As2InSe4Cl (C2/m); PBEsol (remark: doubtful); orientationally averaged electronic relative permittivity εr,∞ 14.72; mean long-wavelength refractive index 3.836
KCdCrBr₆ (#149); SCAN; magnetic moment per atom 0.33 Bohr magnetons per atom
GaBiV2O8 (P-1), on the lattice of InGaV2O8; M05-2X; computed min. direct gap 5.320 eV
Ag₂ZnAlTe₄ (#5); r2SCAN; cell volume per atom 30.3 Å3/atom